AlGaCu2Se4 [I-4]; hybrid DFT (HSE06); theoretical least direct gap 1.78 eV; theoretical band gap with spin-orbit coupling 1.75 eV; vs measured: CuAl0.5Ga0.5Se2 (alloy): band gap = 2.21 eV (single crystal, 10 K, from A exciton series, wavelength-modulated reflectivity)
Ra2P2S6 [P21/c]; r2SCAN+rVV10; theoretical least direct gap 3.62 eV; theoretical band gap with spin-orbit coupling 3.45 eV